{"formula": "S at the Σ13 (510)[001] symmetric tilt grain boundary in bcc Mo", "case": "substituting on the most compressed Mo site, one solute atom per 0.76 nm²", "xc": "r²SCAN", "remark": "this method missed its lab check", "segregation energy from a substitutional site in bulk Mo (negative if bound) [eV]": -1.37}